The reaction O-H* + GaMe3 → O-GaMe2* + CH4 (first ligand exchange) on Si(100)-2×1 covered by OH and H (one each per dimer), same-side OH arrangement along the dimer row (cell cross-section 1.18 nm² parallel to the surface) was studied in transition-state theory on rev-vdW-DF2//r2SCAN+rVV10 (remark: r2SCAN+rVV10 missed its lab check on barriers), where its log rate (base 10, s⁻¹ per free site) with the gas at 1 Torr as the initial state, at 100 °C equals 0.1, its log rate (base 10, s⁻¹ per free site) with the gas at 1 Torr as the initial state, at 200 °C equals 0.1, its log rate (base 10, s⁻¹ per free site) with the gas at 1 Torr as the initial state, at 300 °C equals 0.1, its log rate (base 10, s⁻¹ per free site) with the gas at 1 Torr as the initial state, at 400 °C equals 0.2, its log10 k (s⁻¹) for barrier crossing from the adsorbed state, 100 °C equals 3.8 and its log10 k (s⁻¹) for barrier crossing from the adsorbed state, 200 °C equals 5.7. Within transition-state theory on r2SCAN+rVV10, the etch step (*O)3SiF + COF2(g) → (*O)2SiF2 + *OCOF (COF2 breaking the Si-O back bond) on (101)-oriented α-cristobalite SiO2 with 4.9 single surface silanol groups per square nanometer (computational cell spanning 1.63 nm² in the surface plane) (remark: this method missed its lab check on barriers) is found to have a log10 of the rate of passage through the TS in s⁻¹ per free site from the gas-phase reactant at 1 Torr and 25 °C of -23.8, a log10 of the rate of passage through the TS in s⁻¹ per free site from the gas-phase reactant at 1 Torr and 250 °C of -13.3, a log10 of the rate of passage through the TS in s⁻¹ per free site from the gas-phase reactant at 1 Torr and 600 °C of -7.5, a log₁₀ of the surface reaction rate constant k (s⁻¹) from the adsorbed state at 25 °C of -20.2, a log₁₀ of the surface reaction rate constant k (s⁻¹) from the adsorbed state at 250 °C of -6.7 and a log₁₀ of the surface reaction rate constant k (s⁻¹) from the adsorbed state at 600 °C of 0.6.